Computed values

Formula; Symmetry; System; experimental value; Functional; Remark; Result
Sb2I2F11; C2; -; -; vdW-DF2; -; volume 19.1 Å³ per atom
cubic BaTiO3; Pm-3m; biaxially strained by -4.5% in the (110) plane; unstrained BaTiO3 (Pm-3m): band gap 3.41 eV (thermal gap from high-temperature equilibrium conductivity (above 600 C), conductivity minimum vs PO2); hybrid DFT (HSE06); -; calculated smallest direct gap 2.936 eV
Ta5NbN3; Cm; -; -; MACE-MPA-0 (machine-learned potential); -; bulk modulus 298 GPa
AgAuPd2In8; P422; -; -; DFT (r2SCAN); doubtful; density of states within about 0.4 eV of the Fermi level 0.356 states/eV per atom